DFT results

We ran DFT-HSE06 on GaGe2Na5 (space group P2_1/m, No. 11) and found that its computed energy gap is 0.39 eV. When Na2PtSe2 (space group Cmc2_1, No. 36) is calculated with optB86b-vdW, the computed energy gap is 0.83 eV. When AuTe4Y5 (space group I4/m, No. 87) is calculated with DFT-HSE06, the computed energy gap is 0.00 eV. When colquiriite-type CaF6GaLi is calculated with DFT-HSE06, the computed energy gap is 9.08 eV. When BeO4Zn3 (space group I-42m, No. 121) is calculated with HSE06+D3, the computed energy gap is 3.45 eV. When NiSnCl6 (space group P-31c) is calculated with DFT-HSE06, the computed energy gap is 4.13 eV. When AuNa2Sb (space group Cmcm, No. 63) is calculated with r2SCANh, the computed energy gap is 0.88 eV. We ran DFT-HSE06 on AuLi3S2 (space group Ibam, No. 72) and found that its computed energy gap is 2.74 eV. We ran DFT-HSE06 on NaSbBr4 (space group P2/c) and found that its computed energy gap is 3.18 eV. We ran DFT-r2SCAN on FeNiS4 (space group P2_1/c, No. 14) and found that its computed energy gap is 0.69 eV. We ran HSEsol on Br8Ca3Pb (space group P6_3mc, No. 186) and found that its computed energy gap is 4.91 eV. We ran r2SCAN+rVV10 on Tl6SnBr8 (space group Fm-3m) and found that its computed energy gap is 2.44 eV. We ran DFT-HSE06 on Na2O3V (space group Pnma, No. 62) and found that its computed energy gap is 3.62 eV. When O4ScY (space group Cm, No. 8) is calculated with evGW0, the computed energy gap is 6.62 eV. We ran an optimally tuned hybrid with spin-orbit coupling on YSeCl (space group Pmmn) and found that its computed energy gap is 4.02 eV. When ZnZrNb2O8 (space group P2) is calculated with DFT-HSE06, the computed energy gap is 4.84 eV. We ran DFT-HSE06 on SSn (space group Pmn2_1, No. 31) and found that its computed energy gap is 1.25 eV. As measured, SSn (orthorhombic) has a band gap of 1.09 eV (indirect, bulk). We ran r2SCAN+rVV10 on CsCuSe4 (space group P212121) and found that its computed energy gap is 1.28 eV. We ran DFT-HSE06 on AlAs3O6 (space group Cc) and found that its computed energy gap is 5.11 eV. We ran DFT-HSE06 on ordered Mg0.75Cd0.25Se (space group P-43m, No. 215) and found that its computed energy gap is 2.99 eV. When AlLi5O8Si2 (space group P2_1, No. 4) is calculated with GW (G0W0@r2SCAN), the computed energy gap is 8.35 eV. We ran DFT-HSE06 on CuC6O2NH4 (space group Fdd2, No. 43) and found that its computed energy gap is 2.20 eV. When B2Ba2CdO6 (space group C2/m, No. 12) is calculated with DFT-HSE06, the computed energy gap is 4.99 eV. We ran DD-RSH-CAM on Mg3N2 (space group Ia-3) and found that its computed energy gap is 3.34 eV. Experiment gives it a band gap of 2.8 eV (anti-bixbyite).